DFT results

Formula, Symmetry, System, experiment, Functional, Remark, Result
titanium tungsten chromium carbide TiWCrC₃, P3m1, -, -, N12, -, net magnetization 0.25 μB/atom
scandium yttrium aluminum nitride ScY₂AlN₄, P2/m, -, -, LDA, doubtful: the gap is so narrow that the bands may be crossed or inverted, calculated bandgap 0.09 eV
Ca2PtSe, R-3m, -, -, PBEsol, -, elastic-constant Debye temperature TD 244.8 K
Fe₂Pd intermetallic, Cmmm, -, -, HISS, -, net magnetization 2.28 μB/atom
zirconium palladium silicide Zr₂PdSi₂, P4/mbm, -, -, mBEEF, -, DOS near EF (about ±0.2 eV) 0.381 states/eV per atom
lithium yttrium aluminum oxide Li₂YAlO₄, I4̄2m, -, -, PBEsol, -, hole conductivity effective mass (directional harmonic mean) 2.167 m_0; polycrystalline shear modulus in the Voigt-Reuss-Hill approximation 50.54 GPa; Young's modulus (Voigt–Reuss–Hill average) 132.2 GPa; C11 307.8 GPa; C12 82.08 GPa
Sc₂NiZn intermetallic, Amm2, -, -, r2SCAN, -, density ρ 5.025 g/cm3; mean distance to the closest neighbouring atom 2.650 Å; unit-cell parameter a 4.248 Å; unit-cell edge length b 3.298 Å; cell parameter along the c axis 10.09 Å; Sc-site bond length averaged over the 7 nearest neighbours 2.779 Å
Li2NbPO6, R-3, -, -, SevenNet-0 (machine-learned potential), -, heat of formation -2.21 eV atom⁻¹
potassium strontium tin sulfide K₂SrSnS₄, I4̄2m, -4.5% biaxial strain parallel to (001), -, r2SCAN+D3(BJ), without LO-TO splitting, maximum zone-center phonon frequency (no LO-TO splitting) 340 1/cm
strontium molybdenum oxide Sr₂MoO₅, C2, 6 GPa, -, TASK, -, calculated Eg^dir 3.994 eV
hafnium titanium oxide Hf₂Ti₂O, P3̄m1, -, -, r2SCAN-L, -, DOS near EF (about ±0.2 eV) 0.806 states/eV per atom
rocksalt zinc oxide, Fm3̄m, -0.5% axial strain in the [111] direction, "unstrained ZnO (P63mc): refractive index 2.02 (average, white pigment)", HSE06+BSE, -, n(589 nm) with excitonic effects 2.210
TiNiGa intermetallic, I4mm, -, -, MACE-MPA-0 (machine-learned potential), -, B0 139 GPa
Sr3CaZn2N3Cl3, Cm, -, -, r2SCAN, -, calculated bandgap 2.10 eV
Mg₂CuAl intermetallic, Amm2, -, -, PBEsol, -, lowest optical-branch frequency at the BZ center (negative for an imaginary mode) 111.4 1/cm
B2 RhAl, Pm-3m, -3% biaxial strain in the (110) plane, -, rev-vdW-DF2, -, DOS near EF (about ±0.2 eV) 0.322 states/eV per atom; average electron speed at the Fermi level 5.000 10⁵ m/s; E_strain 31.35 meV per atom; mean in-plane stress σ∥ (positive = tensile) -13.30 GPa